Compound & Symmetry & Case & Method & Remark & Result \\
\hline
Sc2S3 & Fddd & N on S's site, site 32h at 0.12 0.37 0.21, in the growth that favours it most & r2SCAN with HSE06 band edges & - & energy of formation for net charge +1 with the electron chemical potential at the VBM 2.20 eV; energy of formation for net charge -1 with the electron chemical potential at the VBM 2.61 eV \\
GaN & - & defect pair of a F interstitial and a Ga vacancy & DFT-HSE06 & v_Ga–F_i can rearrange into a lower defect & metastable transition level ε(-2/-3) measured from the VBM 2.99 eV; metastable transition level ε(-2/-3) measured down from the CBM 0.21 eV \\
BaZn$_{2}$Si$_{2}$O$_{7}$ & Cmcm, #63 & substitutional Al impurity at the Zn site, in the growth environment that most promotes this defect & r2SCAN with HSE06 band edges & further charges may be stable & defect formation enthalpy with the Fermi energy at midgap -0.42 eV \\
AmSI & R$\bar{3}$m, #166 & - & DFT-HSE06 & - & calculated band gap of the monolayer 1.80 eV \\
HfCuGe (100) & Pnma, #62 & Hf termination above Hf and, on the other side, Cu termination above Ge & DFT-r2SCAN & - & average surface energy 2.02 J/m^2; mean direction-averaged surface stress (tensile positive) 1.6 N/m \\
Y2Ru2O7 & Fd-3m & O migration by the vacancy mechanism, charge: -2, path: the easiest & r2SCAN on a learned potential's paths & - & migration energy 0.79 eV \\
BS$_{2}$ (100) & P2$_{1}$/c, #14 & S termination above 2 S, from the bulk band edges & r2SCAN+rVV10 & - & E$_{vac}$ − E$_{VBM}$ 6.0 eV \\
BaNd$_{2}$PtO$_{5}$ (001) & P4/mbm, #127 & a half-occupied layer of O termination above BaPt, from the bulk band edges & DFT-HSE06 & 4f levels left out & E$_{vac}$ − E$_{VBM}$ 5.4 eV \\